DFT results

bare buckled-dimer Si(100)-p(2×2) vs a-HfO2 (6.7 OH/nm²), initial uptake of BCl3 with no inhibitor, precursor partial pressure 10 Pa by transition-state theory on rev-vdW-DF2//r2SCAN+rVV10 (no better than guessing on published processes) (remark: this method missed its lab check on sticking probabilities; first steps on ideal surfaces, not a film's selectivity; one patch of a glass that a learned potential made; the limits are for a further step that takes 1 s or no time; this approach missed its lab check on selectivity; uptake on HfO2 may be too high; uptake on bare Si may be too high) -> lower limit of log₁₀[r_uptake(bare Si)/r_uptake(HfO2)] at 500 °C -2.7, lower limit of log₁₀[r_uptake(bare Si)/r_uptake(HfO2)] at 600 °C -4.2, upper bound on log10 of the ratio of the uptake rate on bare Si to that on HfO2 at 500 °C 0.0, upper bound on log10 of the ratio of the uptake rate on bare Si to that on HfO2 at 600 °C 0.0